DFT results

compound & functional & remark & molar reaction enthalpy at 298 K [kJ mol⁻¹] \\
\hline
gas-phase reaction ZrF3 → ZrF2 + F & ωB97M-V//PBE0-D3(BJ) & not checked against measurements; a ground state's spin is unsure & 673.8 \\